Compound, System, Functional, Remark, Reactant complex energy with respect to the isolated molecule and the empty glass [eV]
"borophosphosilicate glass (Si28B6P4O75, B:P:Si = 3:2:14)", "reaction B-O + CH3OH → B-OCH3 + H-O of one molecule with one B-O bond, at one 1.38 Å bond chosen for a low-energy saddle point, where the B under attack has 3 O neighbours and the leaving O has 1 B and 1 Si, its other bond lying at 127° to this one", PBE0-D3(BJ) on r²SCAN+rVV10 geometries, not checked against measurements; the glass is a bond-switching model, -0.58
amorphous phase of As2Se3, "reaction Se-Se + HF → Se-F + H-Se of one molecule with one Se-Se bond, d(Se–Se) = 2.37 Å for a single typical bond, attacked Se: 1 Se, 1 As, leaving Se: 1 Se, 1 As, 90° to the bond", PBE0-D3(BJ) on r²SCAN+rVV10 geometries, not checked against measurements; a learned potential made the glass, -0.24